First-principles data

At the DFT (r2SCAN) level, a freestanding 0.64-nm-thick (110)-oriented thin film of OsAl in Pm-3m, No. 221 (3 atomic layers, 300 K, current along [1-10]) (remark: not checked against measurements) shows a ballistic conductance per width of 8.51 G₀/nm, a ballistic conductance per cross-sectional area of 1.04 ×10¹⁵ S/m², a ratio to the bulk's ballistic conductance per area of 0.763 and a ratio to the bulk's conductivity (at the same constant relaxation time) of 0.567.

At the DFT (r2SCAN) level, a freestanding 0.63-nm-thick (110)-oriented thin film of TaC in Fm-3m, No. 225 (4 atomic layers, 300 K, current along [1-10]) (remark: not checked against measurements) shows a ballistic conductance per width of 6.08 G₀/nm, a ballistic conductance per cross-sectional area of 0.746 ×10¹⁵ S/m², a ratio to the bulk's ballistic conductance per area of 0.695 and a ratio to the bulk's conductivity (at the same constant relaxation time) of 0.462.

At the RPBE on rescaled r2SCAN geometries level, a free-standing 1.75 nm thick (100) film of CoSi in P213 (32 atomic layers, both faces Co/Si-terminated and cut 0.87 Å above the next Co/Si layer, with 5.2 O atoms/nm² adsorbed in an ordered layer on the top face, 300 K, current along the less conductive in-plane <100> axis) (remark: not checked against measurements) shows a ballistic conductance per width of 4.02 G₀/nm, a ballistic conductance per cross-sectional area of 0.175 ×10¹⁵ S/m², a ratio to the bulk's ballistic conductance per area of 2.32, a ratio to the bulk's conductivity (at the same constant relaxation time) of 1.88 and a share of the ballistic conductance in the majority spin channel of 55 %.

At the RPBE on rescaled r2SCAN geometries level, a freestanding 1.88-nm-thick (101)-oriented thin film of Al3Hf in I4/mmm, No. 139 (D022 structure, 21 atomic layers, both faces Al-terminated and cut 0.90 Å above the next Al layer, 300 K, current along [1-1-1]) (remark: not checked against measurements; partly reconstructed from the ideal cut) shows a ballistic conductance per width of 9.00 G₀/nm, a ballistic conductance per cross-sectional area of 0.366 ×10¹⁵ S/m², a ratio to the bulk's ballistic conductance per area of 0.773 and a ratio to the bulk's conductivity (at the same constant relaxation time) of 0.614.

At the RPBE on rescaled r2SCAN geometries level, a free-standing 1.76 nm thick (100) film of TaN in Fm-3m (8 atomic layers, 300 K, current along [011]) (remark: not checked against measurements) shows a ballistic conductance per width (Fermi level shifted by -0.2 eV) of 26.8 G₀/nm, a ballistic conductance per width (Fermi level shifted by -0.1 eV) of 26.9 G₀/nm, a ballistic conductance per width (Fermi level shifted by +0.1 eV) of 27.0 G₀/nm and a ballistic conductance per width (Fermi level shifted by +0.2 eV) of 27.0 G₀/nm.

At the r2SCAN on rescaled PBEsol geometries level, a freestanding 0.79-nm-thick (0001)-oriented thin film of Co in P6_3/mmc, No. 194 (4 atomic layers, with 9.6 Cl atoms/nm² adsorbed in an ordered layer on the top face, 300 K, current along [11-20]) (remark: not checked against measurements; a lower magnetic state may have been missed; the adsorbed atoms are so close that they probably repel and overlap) shows a ballistic conductance per width (Fermi level shifted by -0.2 eV) of 8.71 G₀/nm, a ballistic conductance per width (Fermi level shifted by -0.1 eV) of 8.73 G₀/nm, a ballistic conductance per width (Fermi level shifted by +0.1 eV) of 8.10 G₀/nm and a ballistic conductance per width (Fermi level shifted by +0.2 eV) of 9.20 G₀/nm.

At the DFT (r2SCAN) level, a freestanding 0.21-nm-thick (11-20)-oriented thin film of Pd2Al3 in P-3m1, No. 164 (1 atomic layer, 300 K, current along [0001]) (remark: not checked against measurements) shows a ballistic conductance per width (Fermi level shifted by -0.2 eV) of 3.25 G₀/nm, a ballistic conductance per width (Fermi level shifted by -0.1 eV) of 3.48 G₀/nm, a ballistic conductance per width (Fermi level shifted by +0.1 eV) of 3.88 G₀/nm and a ballistic conductance per width (Fermi level shifted by +0.2 eV) of 3.56 G₀/nm.

At the RPBE on rescaled r2SCAN geometries level, a freestanding 2.96-nm-thick (111)-oriented thin film of Ta in Im-3m, No. 229 (31 atomic layers, 300 K, current along [10-1]) (remark: not checked against measurements; functionals differ widely on its moments) shows a ballistic conductance per width (Fermi level shifted by -0.2 eV) of 35.0 G₀/nm, a ballistic conductance per width (Fermi level shifted by -0.1 eV) of 31.5 G₀/nm, a ballistic conductance per width (Fermi level shifted by +0.1 eV) of 29.1 G₀/nm and a ballistic conductance per width (Fermi level shifted by +0.2 eV) of 26.3 G₀/nm.

At the DFT (r2SCAN) level, a free-standing 1.83 nm thick (100) film of TaP in I41md (11 atomic layers, 300 K, current along [001]) (remark: not checked against measurements; magnetic here, unlike the bulk, perhaps spuriously; functionals differ widely on its moments; very sensitive to the Fermi level) shows a ballistic conductance per width (Fermi level shifted by -0.2 eV) of 1.95 G₀/nm, a ballistic conductance per width (Fermi level shifted by -0.1 eV) of 2.44 G₀/nm, a ballistic conductance per width (Fermi level shifted by +0.1 eV) of 1.60 G₀/nm and a ballistic conductance per width (Fermi level shifted by +0.2 eV) of 2.33 G₀/nm.

According to PBEsol on rescaled r2SCAN geometries, a freestanding 1.19-nm-thick (001)-oriented thin film of Mo2N in I4_1/amd, No. 141 (18 atomic layers, 300 K, current along the more conductive in-plane <100> axis) (remark: not checked against measurements) has a ballistic conductance per width (Fermi level shifted by -0.2 eV) of 12.1 G₀/nm, a ballistic conductance per width (Fermi level shifted by -0.1 eV) of 11.7 G₀/nm, a ballistic conductance per width (Fermi level shifted by +0.1 eV) of 10.6 G₀/nm and a ballistic conductance per width (Fermi level shifted by +0.2 eV) of 11.2 G₀/nm.

According to PBEsol + non-self-consistent spin-orbit coupling on rescaled r2SCAN geometries, a free-standing 2.91 nm thick (110) film of OsSi in Pm-3m (14 atomic layers, 300 K, current along [1-10]) (remark: not checked against measurements) has a ballistic conductance per width of 11.1 G₀/nm, a ballistic conductance per cross-sectional area of 0.295 ×10¹⁵ S/m², a ratio to the bulk's ballistic conductance per area of 0.862 and a ratio to the bulk's conductivity (at the same constant relaxation time) of 0.468.

At the PBEsol on rescaled r2SCAN geometries level, a freestanding 0.39-nm-thick (101)-oriented thin film of Ta2Si in I4/mcm, No. 140 (6 atomic layers, both faces Ta-terminated and cut 0.34 Å above the next Si layer, 300 K, current along [010]) (remark: not checked against measurements) shows a ballistic conductance per width of 3.65 G₀/nm, a ballistic conductance per cross-sectional area of 0.726 ×10¹⁵ S/m², a ratio to the bulk's ballistic conductance per area of 1.84 and a ratio to the bulk's conductivity (at the same constant relaxation time) of 1.91.

According to DFT (r2SCAN), a freestanding 1.17-nm-thick (001)-oriented thin film of TaAs in I4_1md, No. 109 (8 atomic layers, unlike faces with the top one Ta-terminated, with 8.4 O atoms/nm² adsorbed in an ordered layer on the top face, 300 K, current along the less conductive in-plane <100> axis) (remark: not checked against measurements) has a ballistic conductance per width (Fermi level shifted by -0.2 eV) of 5.93 G₀/nm, a ballistic conductance per width (Fermi level shifted by -0.1 eV) of 5.24 G₀/nm, a ballistic conductance per width (Fermi level shifted by +0.1 eV) of 3.65 G₀/nm and a ballistic conductance per width (Fermi level shifted by +0.2 eV) of 3.54 G₀/nm.

At the RPBE on rescaled r2SCAN geometries level, a freestanding 3.06-nm-thick (11-20)-oriented thin film of WC in P-6m2, No. 187 (21 atomic layers, 300 K, current along [0001]) (remark: not checked against measurements; functionals differ widely on its moments) shows a ballistic conductance per width of 11.8 G₀/nm, a ballistic conductance per cross-sectional area of 0.297 ×10¹⁵ S/m², a ratio to the bulk's ballistic conductance per area of 1.30, a ratio to the bulk's conductivity (at the same constant relaxation time) of 0.942 and a share of the ballistic conductance in the majority spin channel of 54 %.

According to PBEsol + non-self-consistent spin-orbit coupling on rescaled r2SCAN geometries, a free-standing 1.65 nm thick (101) film of Pt2Si in I4/mmm (15 atomic layers, both faces Pt-terminated and cut 0.82 Å above the next Si layer, 300 K, current along [010]) (remark: not checked against measurements) has a ballistic conductance per width (Fermi level shifted by -0.2 eV) of 9.19 G₀/nm, a ballistic conductance per width (Fermi level shifted by -0.1 eV) of 9.49 G₀/nm, a ballistic conductance per width (Fermi level shifted by +0.1 eV) of 9.24 G₀/nm and a ballistic conductance per width (Fermi level shifted by +0.2 eV) of 9.27 G₀/nm.

At the RPBE on rescaled r2SCAN geometries level, a freestanding 2.88-nm-thick (101)-oriented thin film of Al3Ti in I4/mmm, No. 139 (D022 structure, 33 atomic layers, both faces Al-terminated and cut 0.87 Å above the next Al layer, 300 K, current along [010]) (remark: not checked against measurements) shows a ballistic conductance per width (Fermi level shifted by -0.2 eV) of 19.8 G₀/nm, a ballistic conductance per width (Fermi level shifted by -0.1 eV) of 18.2 G₀/nm, a ballistic conductance per width (Fermi level shifted by +0.1 eV) of 14.7 G₀/nm and a ballistic conductance per width (Fermi level shifted by +0.2 eV) of 12.5 G₀/nm.

At the RPBE on rescaled r2SCAN geometries level, a freestanding 2.95-nm-thick (001)-oriented thin film of NbAs in I4_1md, No. 109 (20 atomic layers, unlike faces with the top one Nb-terminated, with 8.3 F atoms/nm² adsorbed in an ordered layer on the top face, 300 K, current along the more conductive in-plane <100> axis) (remark: not checked against measurements) shows a ballistic conductance per width (Fermi level shifted by -0.2 eV) of 14.0 G₀/nm, a ballistic conductance per width (Fermi level shifted by -0.1 eV) of 12.1 G₀/nm, a ballistic conductance per width (Fermi level shifted by +0.1 eV) of 6.14 G₀/nm and a ballistic conductance per width (Fermi level shifted by +0.2 eV) of 6.67 G₀/nm.

At the PBEsol + non-self-consistent spin-orbit coupling on rescaled r2SCAN geometries level, a freestanding 0.63-nm-thick (01-12)-oriented thin film of Pt2Al3 in P-3m1, No. 164 (9 atomic layers, 300 K, current along [01-1-1]) (remark: not checked against measurements) shows a ballistic conductance per width (Fermi level shifted by -0.2 eV) of 3.48 G₀/nm, a ballistic conductance per width (Fermi level shifted by -0.1 eV) of 3.42 G₀/nm, a ballistic conductance per width (Fermi level shifted by +0.1 eV) of 2.69 G₀/nm and a ballistic conductance per width (Fermi level shifted by +0.2 eV) of 2.11 G₀/nm.

According to DFT (r2SCAN), a freestanding 1.12-nm-thick (101)-oriented thin film of CuAl2 in I4/mcm, No. 140 (18 atomic layers, both faces Al-terminated and cut 0.34 Å above the next Cu layer, with 4.3 Cl atoms/nm² adsorbed in an ordered layer on the top face, 300 K, current along [010]) (remark: not checked against measurements) has a ballistic conductance per width (Fermi level shifted by -0.2 eV) of 8.74 G₀/nm, a ballistic conductance per width (Fermi level shifted by -0.1 eV) of 7.59 G₀/nm, a ballistic conductance per width (Fermi level shifted by +0.1 eV) of 7.26 G₀/nm and a ballistic conductance per width (Fermi level shifted by +0.2 eV) of 7.28 G₀/nm.

According to PBEsol on rescaled r2SCAN geometries, a freestanding 1.61-nm-thick (10-10)-oriented thin film of TaSi2 in P6_222, No. 180 (23 atomic layers, both faces Si-terminated and cut 0.66 Å above the next Si layer, 300 K, current along [0001]) (remark: not checked against measurements) has a ballistic conductance per width (Fermi level shifted by -0.2 eV) of 4.04 G₀/nm, a ballistic conductance per width (Fermi level shifted by -0.1 eV) of 4.84 G₀/nm, a ballistic conductance per width (Fermi level shifted by +0.1 eV) of 5.57 G₀/nm and a ballistic conductance per width (Fermi level shifted by +0.2 eV) of 4.71 G₀/nm.

At the DFT (r2SCAN) level, a freestanding 3.66-nm-thick (001)-oriented thin film of Al3Zr in I4/mmm, No. 139 (D023 structure, 25 atomic layers, both faces Al-terminated and cut 2.14 Å above the next Al/Zr layer, 300 K, current along [110]) (remark: not checked against measurements) shows a ballistic conductance per width of 21.0 G₀/nm, a ballistic conductance per cross-sectional area of 0.445 ×10¹⁵ S/m², a ratio to the bulk's ballistic conductance per area of 1.04 and a ratio to the bulk's conductivity (at the same constant relaxation time) of 0.955.

At the DFT (r2SCAN) level, a freestanding 3.02-nm-thick (111)-oriented thin film of ScAl in Pm-3m, No. 221 (31 atomic layers, both faces Al-terminated, 300 K, current along [1-21]) (remark: not checked against measurements) shows a ballistic conductance per width (Fermi level shifted by -0.2 eV) of 9.93 G₀/nm, a ballistic conductance per width (Fermi level shifted by -0.1 eV) of 9.47 G₀/nm, a ballistic conductance per width (Fermi level shifted by +0.1 eV) of 10.4 G₀/nm and a ballistic conductance per width (Fermi level shifted by +0.2 eV) of 11.3 G₀/nm.